DFT results

Crystal	Symmetry	Method	DOS at the Fermi level [per eV per atom]
NbGe	P213	DFT-r2SCAN	0.38
Y5ScZn4	Pmmm	DFT-r2SCAN	0.83
La5Ru2Pt2	Cmce	DFT-r2SCAN	0.68
RuRhPd	P4/nmm	DFT-r2SCAN	1.15
Sc5NiRu4	P4/mmm	DFT-r2SCAN	0.51
FeNi6Zn2	P-62m	DFT-r2SCAN	0.65
MgAu7	Fm-3m	DFT-r2SCAN	0.32
BaZnSi	P63/mmc	DFT-r2SCAN	0.23
Zr2Pt9Ga	P4/mmm	DFT-r2SCAN	0.33
Y4AuPSe2	P2/m	DFT-r2SCAN	0.50
Y5Au2Si2	Cmce	DFT-r2SCAN	0.71
Ca8Pt2Cu	Cm	DFT-r2SCAN	0.70
Fe2Pd3Pt3	Pmmm	DFT-r2SCAN	0.62
Rb3Sc2PaS6	C2/m	r²SCAN+rVV10	0.45
Y2ScPt4Ga3	P-4m2	DFT-r2SCAN	0.56
Mn2TeSe3	Pm	r²SCAN+rVV10	0.34